Simulation summary

According to DFT (r2SCAN), cubic La$_{3}$Sn (111) (Pm$\bar{3}$m, cubic) (La$_{3}$Sn-terminated, with La$_{3}$Sn beneath) has a surface energy of 0.79 J/m2. According to hybrid DFT (HSE06), the complex formed by a vacancy on the oxygen sublattice and a carbon-on-oxygen substitution (V$_{\mathrm{O}}$–C$_{\mathrm{O}}$) in c-diindium trioxide (remark: C_O–v_O(+8) may not be converged; C_O–v_O(+6) may not be converged; the host may rearrange around C_O–v_O(+8)) has a transition level above valence band (+8/+6) of 0.77 eV and a transition level below conduction band (+8/+6) of 1.84 eV. According to r2SCAN with HSE06 band edges, Nb on Hf's site in Cu2HfTe2S (C2/m) has a unpaired electrons (charge +1) of 0.00 and a unpaired electrons (charge 0) of 1. At the r2SCAN+rVV10 with HSE06 band edges level, antisite magnesium on the aluminum sublattice (Mg$_{\mathrm{Al}}$) in rhombohedral magnesium thioaluminate (R$\bar{3}$m, rhombohedral) (remark: further charges may be stable) shows a transition level above valence band (0/-1) of 0.79 eV and a transition level below conduction band (0/-1) of 2.20 eV. At the DFT (r2SCAN) level, hexagonal BaAgZn (0001) (P$\bar{6}$m2, hexagonal) (terminated by half a plane of Ba, with AgZn beneath) shows a tensile surface stress averaged over directions of 0.5 N/m. At the r2SCAN with HSE06 band edges level, a lithium-on-strontium substitution (Li$_{\mathrm{Sr}}$) in monoclinic SrLaMgTaO$_{6}$ (Pc, monoclinic) shows an emission width at 300 K (electron capture at charge 0) of 0.68 eV. According to DFT (r2SCAN), rhombohedral SrCaO$_{2}$ (10$\bar{1}$4) (R$\bar{3}$m, rhombohedral) (SrCaO$_{2}$-terminated, with SrCaO$_{2}$ beneath, from the bulk band edges) has an ionization potential of 4.09 eV. According to DFT (r2SCAN), a neutral vacancy on the scandium sublattice (V$_{\mathrm{Sc}}$) in cubic ScTiFe$_{4}$ (F$\bar{4}$3m, cubic) (Sc-rich growth conditions) has a formation energy of 4.10 eV. At the hybrid DFT (HSE06) level, the (0001) surface of AlGeTe3 (P-31m) (ending in 3 Te over Ge, from the bulk band edges) shows an electron affinity of 4.04 eV. According to DFT (r2SCAN), tetragonal SrGa$_{4}$ (101) (I4/mmm, tetragonal) (Ga-terminated, with Ga and Ga beneath) has a work function of 4.48 eV. According to r2SCAN with HSE06 band edges, interstitial La in cubic La2O3 (Ia-3) (in the growth that favours it most) has a formation energy with Fermi level at valence band top (charge +3) of -8.39 eV. According to r2SCAN+U, rhombohedral Ca$_{4}$NiO$_{6}$ (10$\bar{1}$1) (R$\bar{3}$c, rhombohedral) (O-terminated, with 2 Ca beneath, from the bulk band edges) has an electron affinity of 2.37 eV. At the r2SCAN with HSE06 band edges level, S on P's site in YZnPO (R-3m) (in the growth that favours it most) (remark: further charges may be stable) shows a formation energy with Fermi level in mid gap of 1.20 eV. At the DFT (r2SCAN) level, the (001) surface of LaCuNb2O7Br (P4/mmm) (ending in half a plane of CuBr over O) shows a work function of 6.85 eV. According to hybrid DFT (HSE06), an aluminum-on-zinc substitution (Al$_{\mathrm{Zn}}$) in hexagonal calcium zinc oxysulfide (P6$_{3}$mc, hexagonal) (remark: further charges may be stable) has a transition level above valence band (+1/-1) of 4.00 eV and a transition level below conduction band (+1/-1) of 0.04 eV. At the r2SCAN with HSE06 band edges level, a vacancy on the selenium sublattice (V$_{\mathrm{Se}}$) in monoclinic Ag$_{2}$CdSiSe$_{2}$S$_{2}$ (C2, monoclinic) (defect formation energy minimized over growth conditions) shows a formation energy with Fermi level at valence band top (charge +2) of 0.88 eV, a formation energy with Fermi level at valence band top (charge +1) of 1.82 eV and a formation energy with Fermi level at valence band top (charge 0) of 2.08 eV.